scandium-doped Hf0.5Zr0.5O2, antipolar orthorhombic phase (Pbca), 6.25% of cation sites doped, 1.56% of oxygen sites vacant as compensation (clamped to the polar phase's (111) plane at -1% biaxial strain, in its own lowest orientation, one quasi-random Hf15Zr15Sc2O63 cell) was studied in r2SCAN+rVV10, where its mean Bader charge of Sc equals 2.11 e, its mean Bader charge of Hf equals 2.72 e, its mean Bader charge of Zr equals 2.69 e and its mean Bader charge of O equals -1.35 e.